Computed values

With PBEsol, we obtain for monoclinic AgScCa2S4 (P2/m, #10) (+2.4% [100] uniaxial strain) a mean atomic volume of 20.5 Å³/atom.
With r2SCAN, we obtain for cubic BiScCa2O6 (Fm-3m, #225) a mean atomic volume of 13.7 Å³/atom.
Calculations on hexagonal Mo3WSe8 (P-6m2, #187) with GFN1-xTB (tight binding) (remark: doubtful: it relaxed to a cell whose proportions differ from the given one's by over 8%) yield a mean atomic volume of 19.7 Å³/atom.
With EAM (force field), we obtain for FeCo2Ni2Pt (Amm2) (Amm2 order with 71% unlike pairs) a mean atomic volume of 11.4 Å³/atom.